First-principles data

hybrid DFT (HSE06) gives F on N's site with added H near the interface of Al2O3 on GaN(0001) (4.7 Å into the GaN from its (0001) gallium-face interface with Al₂O₃ (interface 1)) (remark: one site in one model; a metastable level; its depth differs with its charge; this method missed its lab check) a transition level above valence band of GaN (+3/+2) of 2.59 eV and a transition level above valence band of GaN (+2/+1) of 0.18 eV.